At the TASK level, Ge on In's site with added H near the interface of amorphous HfO2 on amorphous In3GaZn2O8 (3.3 Å into the amorphous In3GaZn2O8 from interface 1) (remark: one site in one model; one charge is only metastable; the glass itself may hold the carrier; its depth differs with its charge; the same calculation in HSE06 missed its lab check) shows a thermodynamic transition level ε(+2/+1) relative to the valence band maximum of amorphous In3GaZn2O8 of 2.33 eV.
According to r²SCAN, an O vacancy near the interface of amorphous Al2O3 on amorphous In3GaZn2O8 (5.4 Å into the amorphous In3GaZn2O8 from interface 1, at a site bonded to 3 In + 1 Zn) (remark: one site in one model; one charge is only metastable; the glass itself may hold the carrier; not converged with the cell's size; a charge may be bound only by the small cell; the same calculation in HSE06 missed its lab check) has a thermodynamic transition level ε(+1/0) relative to the valence band maximum of amorphous In3GaZn2O8 of 1.53 eV.